Within DFT (r2SCAN), tetragonal CaLaSe2 in P4/mmm (+1.5% biaxial strain in the (001) plane, other dimensions held) is found to have an electronic density of states near the Fermi level (within about 0.2 eV) of 0.368 states/eV per atom, an average Fermi velocity of 6.697 10⁵ m/s, an E_strain of 6.293 meV/atom and a mean biaxial stress (tension positive) of 2.317 GPa. cubic HfPd4Zn in F-43m was studied in vdW-DF-C09, where its electronic density of states near the Fermi level (within about 0.2 eV) equals 0.564 states/eV per atom. rhombohedral Ta2W3Mo2 in R-3m (+2% biaxial strain in the (0001) plane, other dimensions held) was studied in r²SCAN+SOC, where its electronic density of states near the Fermi level (within about 0.2 eV) equals 0.389 states/eV per atom. Within revTPSS, orthorhombic zirconium triselenide (ZrSe3) in Cmcm (at 4.5 GPa) is found to have an electronic density of states near the Fermi level (within about 0.2 eV) of 0.110 states/eV per atom. Within LDA (VWN), cubic TaRuCoGa in F-43m (+1% biaxial strain in the (111) plane) is found to have an electronic density of states near the Fermi level (within about 0.2 eV) of 0.701 states/eV per atom, an average Fermi velocity of 2.510 10⁵ m/s, a spin polarization near EF of 24.89 % and a maximum local spin moment of 0.607 μ_B. Within DFT-LDA, tetragonal BaPdGa6 in P4/mmm (+2% biaxial strain in the (001) plane) is found to have an electronic density of states near the Fermi level (within about 0.2 eV) of 0.374 states/eV per atom. orthorhombic Ag7Cu in Pmmm was studied in DFT (PBEsol), where its electronic density of states near the Fermi level (within about 0.2 eV) equals 0.266 states/eV per atom and its energy relative to the P4/mmm phase equals 12.55 meV/atom. Within r²SCAN+SOC, tetragonal Nb3Zn2 in I4/mmm is found to have an electronic density of states near the Fermi level (within about 0.2 eV) of 0.760 states/eV per atom. Within r²SCAN+rVV10, trigonal Ta2IrO6 in P-3m1 (on the lattice of Ru2IrO6) is found to have an electronic density of states near the Fermi level (within about 0.2 eV) of 0.535 states/eV per atom. Within DFT (r2SCAN), monoclinic WPtS3Se in Pm is found to have an electronic density of states near the Fermi level (within about 0.2 eV) of 0.372 states/eV per atom. Within DFT (PBEsol), monoclinic RhCo6 in C2/m is found to have an electronic density of states near the Fermi level (within about 0.2 eV) of 1.251 states/eV per atom, a spin polarization near EF of -50.01 % and a maximum local spin moment of 1.682 μ_B. Within DFT (PBEsol), hexagonal ScMnSnN in P-6m2 is found to have an electronic density of states near the Fermi level (within about 0.2 eV) of 0.468 states/eV per atom, a spin polarization near EF of -32.96 % and a maximum local spin moment of 2.981 μ_B. Within DFT (r2SCAN), orthorhombic YRuIr in Imma (remark: doubtful: the average over energy may be far from the value at the Fermi level itself, and can even change the other way) is found to have an electronic density of states near the Fermi level (within about 0.2 eV) of 0.906 states/eV per atom. monoclinic BaLaFeBiO6 in Cm was studied in BLYP, where its electronic density of states near the Fermi level (within about 0.2 eV) equals 0.126 states/eV per atom, its spin polarization near EF equals 76.29 % and its maximum local spin moment equals 3.391 μ_B. Zr2GaC MAX phase was studied in MS-PBEl, where its electronic density of states near the Fermi level (within about 0.2 eV) equals 0.338 states/eV per atom. Within r²SCAN+SOC, ScAuTe2 in R-3m is found to have an electronic density of states near the Fermi level (within about 0.2 eV) of 0.097 states/eV per atom. CrZrTaC3 in Imm2 was studied in DFT (PBEsol), where its electronic density of states near the Fermi level (within about 0.2 eV) equals 0.482 states/eV per atom, its spin polarization near EF equals 38.60 % and its maximum local spin moment equals 1.917 μ_B. tetragonal Hf4NbC5 in I4/m was studied in OFR2, where its electronic density of states near the Fermi level (within about 0.2 eV) equals 0.198 states/eV per atom. Within MS-B86bl, orthorhombic FeIrNiAl in Pmmm is found to have an electronic density of states near the Fermi level (within about 0.2 eV) of 0.586 states/eV per atom, an average Fermi velocity of 3.571 10⁵ m/s, a spin polarization near EF of -43.79 % and a maximum local spin moment of 2.858 μ_B. Within hybrid DFT (HSE06), monoclinic Au2In5 in C2/m is found to have an electronic density of states near the Fermi level (within about 0.2 eV) of 0.316 states/eV per atom. AgCuZn4 in C2/m was studied in BEEF-vdW (remark: doubtful: it relaxed to a cell whose proportions differ from the given one's by over 8%), where its electronic density of states near the Fermi level (within about 0.2 eV) equals 0.239 states/eV per atom. tetragonal ZrTaNi2Ge4 in P4mm (+1.2% shear strain between [001] and [100]) was studied in DFT (r2SCAN), where its electronic density of states near the Fermi level (within about 0.2 eV) equals 0.745 states/eV per atom, its E_strain equals 0.738 meV/atom and its shearing stress equals 1.290 GPa. Within BEEF-vdW, monoclinic NbCo in P2/m is found to have an electronic density of states near the Fermi level (within about 0.2 eV) of 1.194 states/eV per atom. Within DFT-LDA, Y4Pt4Ga in C2/m is found to have an electronic density of states near the Fermi level (within about 0.2 eV) of 0.639 states/eV per atom. cubic RuPd3 in Pm-3m (on the lattice of FePd3) was studied in DFT (r2SCAN), where its electronic density of states near the Fermi level (within about 0.2 eV) equals 1.448 states/eV per atom. Within DFT (r2SCAN), monoclinic Ni5S in C2/m (remark: doubtful: the cells may be in different spin or electronic states, so their differences needn't come from the stated change) is found to have an electronic density of states near the Fermi level (within about 0.2 eV) of 1.097 states/eV per atom. Within WC, UPt4Au in F-43m is found to have an electronic density of states near the Fermi level (within about 0.2 eV) of 1.797 states/eV per atom, a spin polarization near EF of 77.23 % and a maximum local spin moment of 1.419 μ_B. Within DFT (PBEsol), orthorhombic TaFe2B4 in Immm is found to have an electronic density of states near the Fermi level (within about 0.2 eV) of 0.577 states/eV per atom, a spin polarization near EF of -56.44 % and a maximum local spin moment of 0.937 μ_B. Within vdW-DF-C09, tetragonal Sc5IrIn4 in P4/mmm is found to have an electronic density of states near the Fermi level (within about 0.2 eV) of 0.823 states/eV per atom. Within DFT (r2SCAN), V2Sn in Cmcm is found to have an electronic density of states near the Fermi level (within about 0.2 eV) of 0.710 states/eV per atom. CaCuZn2Se4 in I-42m (+1.2% uniaxial strain along [110]) was studied in DFT (r2SCAN) (remark: doubtful: the average over energy may be far from the value at the Fermi level itself, and can even change the other way), where its electronic density of states near the Fermi level (within about 0.2 eV) equals 0.968 states/eV per atom. β1-trinickel silicide (-1% biaxial strain in the (110) plane) was studied in DFT-LDA, where its electronic density of states near the Fermi level (within about 0.2 eV) equals 0.515 states/eV per atom, its average Fermi velocity equals 1.549 10⁵ m/s, its E_strain equals 3.104 meV/atom and its mean biaxial stress (tension positive) equals -4.920 GPa.